Simulation summary

Crystal; Space group; System; Theory; Electron affinity [eV]
monoclinic TiGeTe₆; C2/m, monoclinic; atomically thin sheet, 1 layer; HSE06+D3(BJ); 4.2
TiRhAs; -; (110) film, about 8 Å thick (on the ordered crystal's own axes), with P for the outermost As; PBEsol; 3.9